Computed values

crystal	space group	method	density of states within about 0.4 eV of the Fermi level [states/eV per atom]
TaNb6In	Pm-3	mBEEF	0.977